DFT results

tantalum digermanide (P6₂22, no. 180), (0001) face, 9.1 Å thick film
functional: vdW-DF-cx
remark: doubtful: it includes the strain energy of another functional's geometry
surface energy σ: 2.15 J/m²